Simulation summary

* HfSnO4 (R-3m): r²SCAN volume 10.8 Å³ per atom